Simulation summary

GGA-PBEsol gives substitutional Ti on the Ta site (TiTa) (site 1 of 4) in Ta8Nb2C5 (P-1) (1/16 substitution) a substitution energy of -0.11 eV.
HSE06 hybrid DFT gives substitutional Sc on the Rh site (ScRh) in PdRhSe3 (R-3) (1/6 substitution) (remark: doubtful: it includes the strain energy of another functional's geometry) a substitution energy of -2.30 eV.